First-principles data

- ordered CuBSe1.5S0.5 (#5): r2SCAN largest eigenvalue of κ_lat (r2SCAN, phonon BTE, T = 300 K) 7.54 W/(m·K)
- Sr2Ca2Bi2O (I4/mmm): r2SCAN largest eigenvalue of κ_lat (r2SCAN, phonon BTE, T = 300 K) 3.32 W/(m·K)
- O6SnSrTe (#149): r2SCAN largest eigenvalue of κ_lat (r2SCAN, phonon BTE, T = 300 K) 9.95 W/(m·K)
- cubic BaSnO3 (Pm-3m): r2SCAN largest eigenvalue of κ_lat (r2SCAN, phonon BTE, T = 300 K) 8.45 W/(m·K)
- In5LiO8 (#216): r2SCAN largest eigenvalue of κ_lat (r2SCAN, phonon BTE, T = 300 K) 11.72 W/(m·K)
- ordered ZnSe0.25S0.75 (#160): r2SCAN+rVV10 largest eigenvalue of κ_lat (r2SCAN, phonon BTE, T = 300 K) 19.81 W/(m·K)
- OPYZn (#129): r2SCAN largest eigenvalue of κ_lat (r2SCAN, phonon BTE, T = 300 K) 9.65 W/(m·K), lattice thermal conductivity enhancement on isotopic purification at 300 K (r2SCAN) 1.42 %
- GeMgO6Te (#149), temperature: 300: r2SCAN largest eigenvalue of κ_lat (r2SCAN, phonon BTE, T = 300 K) 16.10 W/(m·K), κL (avg., isotopically pure, 300 K, r2SCAN-BTE) 13.48 W/(m·K), four-phonon contribution to the total scattering rate of heat-carrying phonons at 300 K (BTE, r2SCAN) 4.1 %, phonon mean free path at 50% cumulative lattice thermal conductivity at 300 K (BTE, r2SCAN) 42.6 nm, lattice thermal conductivity along the a axis at 300 K from the Boltzmann transport equation with r2SCAN 16.10 W/(m·K), b-axis lattice thermal conductivity at 300 K from the Boltzmann transport equation with r2SCAN 16.10 W/(m·K)